orthorhombic HgZnSSe [No. 25], P on the Se site (PSe), 1 out of 8 by DFT-r2SCAN → substitution energy 1.66 eV
trigonal HfMoC₂ [No. 164], Na on the Hf site (NaHf), 1 out of 9 by DFT-r2SCAN → substitution energy 3.63 eV
hexagonal TlScS₂ [No. 194], Cd on the Sc site (CdSc), 1-in-8 doping, with +1% equibiaxial strain parallel to (0001) by DFT-PBEsol → substitution energy 4.54 eV
tetragonal MgMnTe₂ [No. 115], Ca on the Mg site (CaMg), 1 out of 8 by MACE-MPA-0 (machine-learned potential) → substitution energy -0.78 eV